ωB97M-V//r2SCAN+rVV10 run on adsorbate-free β-Ga2O3(010), reaction GaCl3(py)2* + 3 H* (on O) → Ga vacancy holding 3 H + GaCl3(py)2(g) (py = pyridine) at a top Ga atom (originally bonded to 3 O), A = 1.37 nm² per surface cell (remark: not checked against measurements; a state may be metastable; crowded by its periodic images; the surface is metastable, as it has a lower form) finished: desorption energy of the etch product = 3.15 eV
RPBE//r2SCAN+rVV10 run on β-ZrF4(100), reaction Zr(CF3COO)3* + F* → Zr vacancy + ZrF(CF3COO)3(g) at a top Zr atom (originally bonded to 6 F), 1.54 nm² cell (remark: not checked against measurements) finished: desorption energy of the etch product = -0.05 eV
rev-vdW-DF2//r2SCAN+rVV10 run on fluorinated wurtzite ZnO(10-10), with 11.9 F per nm², reaction Zn(CO)2* + 2 F* → Zn vacancy + ZnF2(CO)2(g) at a top Zn atom (originally bonded to 4 F and 1 O), 1.34 nm² cell (remark: not checked against measurements; a state may be metastable; the surface is metastable, as it has a lower form) finished: desorption energy of the etch product = 2.40 eV
RPBE//r2SCAN+rVV10 run on (0001) facet of LaF3, reaction La(OiPr)* + 2 F* → La vacancy + LaF2(OiPr)(g) at a top La atom (originally bonded to 9 F), A = 1.33 nm² per surface cell (remark: not checked against measurements) finished: desorption energy of the etch product = 2.71 eV
RPBE//r2SCAN+rVV10 run on (10-14) facet of NiCl2, reaction Ni(py)2* + 2 Cl* → Ni vacancy + NiCl2(py)2(g) (py = pyridine) at a top Ni atom (originally bonded to 5 Cl), A = 1.44 nm² per surface cell (remark: not checked against measurements; a structure isn't fully relaxed; another spin state is close in energy; its electronic state is in doubt) finished: desorption energy of the etch product = 0.00 eV
rev-vdW-DF2//r2SCAN+rVV10 run on β-ZrF4(100), reaction Zr(CF3COO)4* → Zr vacancy + Zr(CF3COO)4(g) at a top Zr atom (originally bonded to 6 F), 1.54 nm² cell (remark: not checked against measurements; a state may be metastable) finished: desorption energy of the etch product = 3.24 eV
RPBE//r2SCAN+rVV10 run on (100) facet of LiF, reaction Li(C2H5)* → Li vacancy + Li(C2H5)(g) at a top Li atom (originally bonded to 5 F), A = 1.18 nm² per surface cell (remark: not checked against measurements) finished: desorption energy of the etch product = 2.04 eV
ωB97M-V//r2SCAN+rVV10 run on (0001) surface of fluorinated α-Al2O3, 15.3 F atoms/nm², reaction Al(DME)* + 3 F* → Al vacancy + AlF3(DME)(g) (DME = 1,2-dimethoxyethane) at a top Al atom (originally bonded to 3 O and 3 F), A = 1.37 nm² per surface cell (remark: not checked against measurements; a state may be metastable) finished: desorption energy of the etch product = 2.95 eV
HSE06-D3(BJ)//r2SCAN+rVV10 run on bare hexagonal La2O3(0001), reaction La(hfac)3* + 3 H* (on O) → La vacancy holding 3 H + La(hfac)3(g) at a top La atom (originally bonded to 6 O), 1.20 nm² cell (remark: not checked against measurements; a state may be metastable; crowded by its periodic images) finished: desorption energy of the etch product = 5.09 eV
r2SCAN+rVV10 run on amorphous AlOF, reaction Al(acac)* + 2 F* → Al vacancy + AlF2(acac)(g) at a top Al atom (originally bonded to 4 F and 2 O), in a rebuilt form of the surface, 1.39 nm² cell (remark: not checked against measurements; one site of one small amorphous model) finished: desorption energy of the etch product = 5.39 eV
RPBE//r2SCAN+rVV10 run on am-HfO2 with 6.7 F per nm² of surface, reaction Hf(NMe2)* + 3 F* → Hf vacancy + HfF3(NMe2)(g) at a top Hf atom (originally bonded to 5 F and 1 O), A = 1.19 nm² per surface cell (remark: not checked against measurements; one patch of a glass that a learned potential made; the surface is metastable, as it has a lower form) finished: desorption energy of the etch product = 1.34 eV
r2SCAN+rVV10 run on In2O3(111) (bixbyite, Ia-3, fluorinated surface, 3.4 F/nm²), reaction In(NH3)2* + 3 F* → In vacancy + InF3(NH3)2(g) at a top In atom (originally bonded to 3 O and 3 F), A = 1.78 nm² per surface cell (remark: not checked against measurements; a state may be metastable) finished: desorption energy of the etch product = 3.54 eV
ωB97M-V//r2SCAN+rVV10 run on (100) facet of AgCl, reaction Ag(SMe2)* + Cl* → Ag vacancy + AgCl(SMe2)(g) at a top Ag atom (originally bonded to 4 Cl), A = 1.81 nm² per surface cell (remark: not checked against measurements; the whole slab distorted, so it may not be the real surface) finished: desorption energy of the etch product = 2.73 eV
RPBE//r2SCAN+rVV10 run on (110) facet of CuI, reaction Cu(CO)2* + I* → Cu vacancy + CuI(CO)2(g) at a top Cu atom (originally bonded to 3 I), A = 1.52 nm² per surface cell (remark: not checked against measurements; a state may be metastable; includes a rearrangement of the surface; the vacancy's form may be peculiar to r2SCAN+rVV10) finished: desorption energy of the etch product = 0.16 eV
HSE06-D3(BJ)//r2SCAN+rVV10 run on α-AlF3(01-12) at its fivefold-coordinated site, reaction Al(C2H5)* + 2 F* → Al vacancy + AlF2(C2H5)(g) at a top Al atom (originally bonded to 5 F), A = 1.92 nm² per surface cell (remark: not checked against measurements; a state may be metastable) finished: desorption energy of the etch product = 4.42 eV
rev-vdW-DF2//r2SCAN+rVV10 run on (110) facet of CuCl, reaction Cu(CH3COO)* → Cu vacancy + Cu(CH3COO)(g) at a top Cu atom (originally bonded to 3 Cl), A = 1.60 nm² per surface cell (remark: not checked against measurements; the whole slab distorted, so it may not be the real surface) finished: desorption energy of the etch product = 2.90 eV
r2SCAN+rVV10 run on fluorinated monoclinic HfO2(-111), with 18.3 F per nm², reaction HfBr3* + F* → Hf vacancy + HfFBr3(g) at a top Hf atom (originally bonded to already come out onto the surface, 6.3 Å from its site, and has 6 F), in a rebuilt form of the surface, 1.31 nm² cell (remark: not checked against measurements; the surface has many rebuilt forms, and lower ones may exist; the surface is metastable, as it has a lower form) finished: desorption energy of the etch product = 2.86 eV
RPBE//r2SCAN+rVV10 run on Cu(111) surface with an adatom, reaction Cu(tfac)2* → Cu(tfac)2(g) (tfac = trifluoroacetylacetonate) at the added Cu atom (originally bonded to 3 Cu), A = 1.37 nm² per surface cell (remark: not checked against measurements; a state may be metastable; crowded by its periodic images) finished: desorption energy of the etch product = -1.45 eV
HSE06-D3(BJ)//r2SCAN+rVV10 run on HfF4 (amorphous), reaction Hf(Me2amd)* + 3 F* → Hf vacancy + HfF3(Me2amd)(g) (Me2amd = N,N'-dimethylacetamidinate) at a top Hf atom (originally bonded to 6 F), A = 1.39 nm² per surface cell (remark: not checked against measurements; one site of one small amorphous model) finished: desorption energy of the etch product = 3.47 eV
RPBE//r2SCAN+rVV10 run on rutile-structured SnO2(110) after surface fluorination to 9.3 F/nm², reaction Sn(hfac)3* + F* → Sn vacancy + SnF(hfac)3(g) at a top Sn atom (originally bonded to 5 O and 1 F), A = 1.29 nm² per surface cell (remark: not checked against measurements; a state may be metastable; crowded by its periodic images; sensitive to the slab's thickness) finished: desorption energy of the etch product = -0.83 eV
ωB97M-V//r2SCAN+rVV10 run on (10-14) facet of CoCl2, reaction CoI2* → Co vacancy + CoI2(g) at a top Co atom (originally bonded to 5 Cl), A = 1.49 nm² per surface cell (remark: not checked against measurements) finished: desorption energy of the etch product = 2.99 eV
ωB97M-V//r2SCAN+rVV10 run on bare MgO(100) surface, reaction Mg(Me2amd)2* + 2 H* (on O) → Mg vacancy holding 2 H + Mg(Me2amd)2(g) (Me2amd = N,N'-dimethylacetamidinate) at a top Mg atom (originally bonded to 5 O), A = 1.41 nm² per surface cell (remark: not checked against measurements; a state may be metastable) finished: desorption energy of the etch product = 2.94 eV
r2SCAN+rVV10 run on Y2O3(111) (bixbyite, Ia-3, fluorinated surface, 3.1 F/nm²), reaction Y(acac)2* + F* → Y vacancy + YF(acac)2(g) at a top Y atom (originally bonded to 3 O and 3 F), A = 1.94 nm² per surface cell (remark: not checked against measurements; a state may be metastable) finished: desorption energy of the etch product = 7.02 eV
HSE06-D3(BJ)//r2SCAN+rVV10 run on (001) facet of CuCl2, reaction Cu(C2H5)2* → Cu vacancy + Cu(C2H5)2(g) at a top Cu atom (originally bonded to 4 Cl), A = 1.67 nm² per surface cell (remark: not checked against measurements; a lower magnetic state may exist; a state may be metastable; an electron also moves, which the equation doesn't show; its electronic state is in doubt) finished: desorption energy of the etch product = 3.13 eV